HSE06+D3(BJ) run on interstitial H near the interface of amorphous Al2O3 on SnO(001), 0.0 Å from interface 1 on the SnO side, binds 1 O when charged +1 and 1 Sn when charged -1 (remark: one site in one model; one charge is only metastable; includes a wider rearrangement of the stack; this method missed its lab check) finished: E(+1/-1) − E_V, with E_V of SnO = 0.47 eV, depth of the (+1/-1) level below the SnO conduction band minimum = -0.23 eV, (+1/-1) charge transition level above the VBM of amorphous Al2O3 = 3.46 eV, energy from the +1/-1 transition level up to the amorphous Al2O3 CBM = 1.98 eV